Formula & System & Theory & avg. total IAO charge on outer H₂O [e] \\
\hline
[Sc(OH)$_4$(H$_2$O)$_2$]⁻ in aqueous solution & octahedral, singlet & ωB97M-V/SMD//B3LYP-D4 with 12 explicit outer waters & -0.36 \\
[B(OH)$_3$](aq) & trigonal planar, singlet & ωB97M-V/SMD//B3LYP-D4 with 12 explicit outer waters & 0.08 \\
[Cu(OH)(H₂O)₅]⁺(aq) & octahedral, spin multiplicity 2 & ωB97M-V/SMD//B3LYP-D4 with 12 explicit outer waters & 0.28 \\
[Fe(H$_2$O)$_6$]2+ (solvent: water) & octahedral, quintet & ωB97M-V/SMD//B3LYP-D4 with 12 explicit outer waters & 0.63 \\
[Ir(OH)$_5$(H$_2$O)]²⁻ in aqueous solution & octahedral, singlet & ωB97M-V/SMD//B3LYP-D4 with 12 explicit outer waters & -0.89 \\
solute C$_2$H$_4$O$_3$ in liquid H2O & singlet, protonated at alcohol O and carboxyl O; ligand, in any protonation state: glycolate & ωB97M-V/SMD//B3LYP-D4 with 12 explicit outer waters & 0.02 \\
hydrated CHN$_4$⁻ ion in solution & singlet; ligand, in any protonation state: tetrazolate & ωB97M-V/SMD//B3LYP-D4 with 12 explicit outer waters & -0.38 \\
hydrated C$_7$H$_5$N$_2$⁻ ion in solution & singlet; ligand, in any protonation state: benzimidazole & ωB97M-V/SMD//B3LYP-D4 with 12 explicit outer waters & -0.35 \\
[Au(OH)$_2$(H$_2$O)$_2$]⁺ in aqueous solution & square planar, singlet & ωB97M-V/SMD//B3LYP-D4 with 12 explicit outer waters & 0.37 \\
solute H$_3$PO$_2$ in liquid H2O & singlet, protonated at O; ligand, in any protonation state: hypophosphite & ωB97M-V/SMD//B3LYP-D4 with 12 explicit outer waters & -0.03 \\
[Cd(OH)$_2$(H$_2$O)$_4$](aq) & octahedral, singlet & ωB97M-V/SMD//B3LYP-D4 with 12 explicit outer waters & -0.07 \\
aqueous [Ce(OH)4(H2O)2] & octahedral, singlet & ωB97M-V/SMD//B3LYP-D4 with 12 explicit outer waters & 0.01 \\